Q: What does spin-polarised G₀W₀@r²SCAN give for YMoO3 [Pnma] (start: r²SCAN)?
A: The lowest empty d level relative to the conduction band minimum (G0W0 on top of r²SCAN) is 0.00 eV.